Calculated properties

The reaction 1/2 H2(g) → H(surface) on initially bare Rh(111), after adsorbing 24.1 H per nm² (0.75 nm² cell) was studied in r2SCAN+rVV10 (remark: this method missed its lab check; a rebuilt layer, which a real surface needn't reach; r2SCAN+rVV10's magnetism here may be an artefact), where its mean reaction energy (from zero up to this coverage) equals -0.36 eV and its mean reaction energy (from 16.1 per nm² up to this coverage) equals 0.12 eV.
Within r2SCAN, a Ga atom (with a share of the trapped electrons; neighbours O at 1.89, 1.89 and 1.92 Å; nearest metal Ga at 2.45 Å; 2.78 Å from the defect) at interstitial H (charge -1; as a hydroxyl; nearest metals Ga at 2.3 Å, Ga at 2.8 Å, Ga at 2.8 Å, Ga at 2.8 Å and Ga at 3.2 Å) in non-crystalline In-Ga oxide of metal composition In:Ga = 1:5 (remark: not checked against measurements; a learned potential made the glass; the structure isn't a minimum in HSE06; metals trap two of the electrons, and in HSE06 such forms are almost never as stable as charge +1; without the cell's charged background, about 0.2 eV higher per unit of positive charge; with the core hole its sign may differ) is found to have an initial-state Ga 1s binding-energy shift (relative to its element's mean in the defect-free film) of -0.50 eV and an initial-state Ga 1s binding-energy shift (relative to the same atom without the defect) of -0.47 eV.
As_Al at the As core of the perfect 60° dislocation in AlAs [F-43m] (Burgers vector 1/2⟨110⟩, line along ⟨110⟩, glide plane (111), core structure: glide set, with a 5/7 ring and a single period, one defect per 16.1 Å of line) was studied in HSE06 on r2SCAN geometries (remark: the same calculation in r2SCAN missed its lab check in Si; includes the potential of a charged line, which depends on the cell), where its binding energy to the dislocation (positive if they attract, Fermi level at mid-gap, charge +2 at the core and +1 in the bulk) equals 0.79 eV, its binding energy to the dislocation (positive if they attract, charge +2) equals 1.14 eV and its binding energy to the dislocation (positive if they attract, charge +1) equals 0.73 eV.
Within RPBE//r2SCAN+rVV10, the etch step CH3Cl(g) → CH3 (on 1 As) + Cl (on 1 Ga) (CH3Cl breaking its C-Cl bond) on GaAs(110) (clean surface) (supercell cross-section 1.35 nm²) (remark: not checked against measurements) is found to have an adsorption energy before reaction (negative if bound) of 0.09 eV and a reaction energy (from the separated reactants to the product) of -0.70 eV.
Within r2SCAN, an O atom (bonded to 3 In and 1 Ga; to 2 In and 1 Ga without the defect; 2.97 Å from the defect) at interstitial H (charge -1; as H on metal; nearest metals In at 1.9 Å, In at 1.9 Å, Ga at 2.6 Å, In at 3.2 Å and Ga at 3.3 Å) in non-crystalline In-Ga oxide of metal composition In:Ga = 2:1 (remark: not checked against measurements; a learned potential made the glass; usually not the lowest form at this charge; includes a lasting rearrangement of the glass; without the cell's charged background, about 0.2 eV higher per unit of positive charge; with the core hole its sign may differ) is found to have an initial-state O 1s binding-energy shift (relative to its element's mean in the defect-free film) of -0.16 eV and an initial-state O 1s binding-energy shift (relative to the same atom without the defect) of 0.40 eV.
A surface Ta atom (bonded to 5 N, and to Cl of the adsorbate; 0.7 Å below the adsorbate-free surface's top heavy atom; one of 2 alike) beside intact adsorbed TaCl5 on clean cubic TaN(100) in a distorted geometry (θ = 0.65 nm⁻²) was studied in r2SCAN ΔSCF on r2SCAN+rVV10 geometries (remark: its lab check passed, but had no case like this; the thin slab distorts; the surface is metastable, as it has a lower form; the slab is probably too thin, so it may be 0.4 eV off; its calibration, in a metal, may not carry over), where its core-level Ta 4f7/2 binding energy (from the Fermi level, calibrated to one measured line) equals 24.10 eV.
interstitially dissolved S in the subsurface region of CoAl(110) terminated by Al and Co (1.5 S/nm², most stable site at a depth of 2.15–4.3 Å) was studied in rev-vdW-DF2 (remark: magnetic, but relaxed without spin; metastable, as a structure with a displaced host atom lies lower), where its vibrational frequency of S in the fixed host (lowest of three modes) equals 242 cm⁻¹, its vibrational frequency of S in the fixed host (middle of three modes) equals 336 cm⁻¹ and its vibrational frequency of S in the fixed host (highest of three modes) equals 484 cm⁻¹.
Within r2SCAN ΔSCF on r2SCAN+rVV10 geometries, a B atom (bonded to 3 C, and to 3 Ru of the surface) of intact adsorbed BMe3 on bare Ru(0001) (coverage 0.99 per nm²) (remark: not checked against measurements) is found to have a core-level B 1s binding-energy shift (relative to B bonded to 3 C in gaseous BMe3, after adding the adsorbate-free surface's work function) of -2.19 eV, an initial-state part of the B 1s shift (relative to B bonded to 3 C in gaseous BMe3, after adding the adsorbate-free surface's work function) of 1.59 eV and a final-state (screening) part of the B 1s shift (relative to B bonded to 3 C in gaseous BMe3, after adding the adsorbate-free surface's work function) of -3.78 eV.
Within RPBE ΔSCF on r2SCAN+rVV10 geometries, an N atom (bonded to 2 C and Ta, and to Si of the surface) of intact adsorbed Ta(NMe2)5 on bare NiSi(010), in the setting Pnma, whose b is the shortest axis (coverage 0.44 per nm²) (remark: not checked against measurements; the thin slab distorts; the surface is metastable, as it has a lower form; at best metastable, as a reacted form is lower) is found to have a core-level N 1s binding-energy shift (relative to N bonded to 2 C and Ta in gaseous Ta(NMe2)5, a mean over 5 such atoms, after adding the adsorbate-free surface's work function) of 1.65 eV.
Within r2SCAN, O migration by the interstitial mechanism in Ti3SiC2 [P63/mmc] (at rest O takes a site of C and pushes that atom out, at the highest saddle for diffusion within the (001) plane, O next to 1 Si and 1 Ti, host Si displaced off the lattice sites) (remark: rough, from a coarse k-mesh) is found to have a relaxation volume of 7.4 Å³.
Nb at the Zr position complexed with F at the O position in m-ZrO2 (charge +1, spin 1/2, on the O site with 3 Zr at a mean 2.09 Å, about C1 symmetry, nucleus: Zr with 7 O at 2.05 to 2.26 Å, 3.4 Å from the atom with the most spin) was studied in DD-PBE0 on HSE06 geometries (remark: not checked against measurements), where its quadrupole coupling eQVzz/h of ⁹¹Zr equals -26.3 MHz.
the reaction PtO(MeCp)* → PtO* + (MeCp)* on Pt(111) was studied in harmonic transition-state theory on r2SCAN+rVV10//rev-vdW-DF2 (remark: the same calculation in rev-vdW-DF2 missed its lab check on barriers; an adsorbate's ring lies on the surface, and has nearly left its metal; may include the slab's own magnetism; the barrier may be far too high, as the path may not begin at the reactant's lowest pose), where its log10 of the forward rate constant in s⁻¹ (200 °C) equals 5.3, its log10 of the forward rate constant in s⁻¹ (300 °C) equals 6.8 and its log10 of the forward rate constant in s⁻¹ (400 °C) equals 7.8.
Within r2SCAN, one impact of a neutral 50 eV Ar atom on α-cristobalite SiO2(101) at 4.9 single silanols nm⁻² after addition of HF (2.5 nm⁻²) (perpendicular impact, aimed 1.30 Å laterally from an O atom lying 1.1 Å beneath the top and 0.26 Å from a Si atom 2.1 Å beneath the top, 0 K slab) (remark: not checked against measurements; a longer run might end differently; one trajectory, not a mean) is found to have a lasting energy change (of the relaxed slab and whatever left it, at rest, over the untouched slab and the free projectile) of 4.73 eV.
a pair of neutral Lu and Re atoms in vacuum (most stable electronic state found, E = 0 for the dissociated atoms) was studied in scalar-relativistic r2SCAN (remark: not checked against measurements; lacks spin-orbit coupling, which matters here), where its interaction energy (1.1 Å apart) equals 152.4 eV, its interaction energy (1.2 Å apart) equals 91.53 eV, its interaction energy (1.3 Å apart) equals 54.69 eV, its interaction energy (1.4 Å apart) equals 32.15 eV, its interaction energy (1.5 Å apart) equals 18.43 eV and its interaction energy (1.6 Å apart) equals 10.29 eV.
the reaction Al(CH3CH(CH2)CH3)(Me-amd)* → Al(CH3CH(CH2)CH3)* + Me-amd* on Al-terminated NiAl(100) (Me-amd: N,N'-dimethylacetamidinate) was studied in rev-vdW-DF2 (remark: this method missed its lab check; DFT didn't follow the whole path), where its activation barrier from the adsorbed reactant equals 0.80 eV.
Zn at the Si position in NiSi2 [Fm-3m] was studied in RPBE on r2SCAN geometries (remark: not checked against measurements), where its solution energy (against bulk Zn and bulk Si) equals -0.28 eV.
A C atom (bonded to 2 H, N and C; C-N 1.39 Å, C-C 1.51 Å) of intact adsorbed SiH3(NEt2) on Ir(111)-(2×2) with 0.25 ML of O in fcc sites (θ = 0.98 nm⁻²) was studied in r2SCAN ΔSCF on r2SCAN+rVV10 geometries (remark: not checked against measurements; at best metastable, as a reacted form is lower), where its core-level C 1s binding-energy shift (relative to C bonded to 2 H, N and C in gaseous SiH3(NEt2), after adding the adsorbate-free surface's work function) equals -0.86 eV, its initial-state part of the C 1s shift (relative to C bonded to 2 H, N and C in gaseous SiH3(NEt2), after adding the adsorbate-free surface's work function) equals 2.32 eV and its final-state (screening) part of the C 1s shift (relative to C bonded to 2 H, N and C in gaseous SiH3(NEt2), after adding the adsorbate-free surface's work function) equals -3.18 eV.
Within LAK + Landauer transport, Ni at the Σ9 (114)[1-10] symmetric tilt grain boundary in bcc W (substituting for W, 4.69 solute atoms per nm²) (remark: the same calculation in r2SCAN missed its lab check on pure metals' clean boundaries; the functionals differ widely on the added resistance; may not be converged) is found to have a specific resistance added to the clean boundary's of 0.5 fΩ m², a specific resistance of 2.04 fΩ m², a mean electron reflection probability of 60.9 % and a Landauer conductance per area of 0.2985 ×10¹⁵ S/m².
Within r2SCAN on r2SCAN+rVV10 geometries, a Si atom (in a molecule with no bond to the surface; bonded to O and 3 C) of intact adsorbed SiMe3(OEt) on Si(100)-(2×1), with one OH and one H on each dimer, and every OH on the same side of the row (coverage 0.85 per nm²) (remark: the surface is metastable, as it has a lower form) is found to have a Bader charge of Si (ground state) of 2.88 e, a Bader charge of Si (with the core hole, counting its charge) of 2.14 e and an adsorbate's gain of Bader electrons with the core hole (which overstates the charge transfer) of 0.06.
Within RPBE on r2SCAN geometries, Cd diffusing by the vacancy mechanism in Pd2Si [P-62m] (replacing palladium, with a palladium-site vacancy as its partner) (remark: not checked against measurements) is found to have a solute-vacancy binding energy (positive if they attract) of 0.05 eV.
An O atom (bonded to 1 In and 2 Ga at 1.83 to 2.27 Å) in amorphous In-Ga-Zn oxide (In:Ga:Zn = 3:2:1) (defect-free, quenched sample 4) was studied in r2SCAN (remark: such values missed their lab check; a learned potential made the glass), where its quadrupole coupling C_Q of ¹⁷O equals -5.61 MHz and its field-gradient asymmetry η equals 0.69.
Within r2SCAN, diffusion of the interstitial O along the coincidence interface of C54 TiSi2(001) with Ti-terminated TiN(111) (lattice-matched with 7:19 surface cells at a relative rotation of 4.2°, TiN lattice strained -3.1% and -3.6%, lattice parameters ordered a < b < c) (remark: this method missed its lab check; an idealized interface; the host has moments that may be an artifact; not relaxed in its magnetic state; the interface was relaxed in a higher electronic state) is found to have a segregation energy from the same defect in bulk TiSi2 (negative if bound) of -2.77 eV.
Within r2SCAN, an O atom (neighbours Ga at 1.84 Å (which has 4 O), Ga at 1.88 Å (4 O), Zn at 1.95 Å (4 O)) in In-Ga-Zn oxide (amorphous, 1:1:2 metal atomic ratio) (defect-free, melt-quenched sample 7) (remark: not checked against measurements; a learned potential made the glass) is found to have an initial-state O 1s binding-energy shift (relative to its element's mean in the defect-free film) of 0.23 eV.
the gas-phase ligand-exchange reaction GeCl4 + GeH4 → GeHCl3 + GeH3Cl was studied in ωB97X-D3(BJ), where its Ge-Cl distance (new bond in the second product) equals 2.15 Å, its Ge-Cl Mayer bond order (new bond in the second product) equals 1.01 and its Hirshfeld charge on the Ge in the second product equals 0.33 e.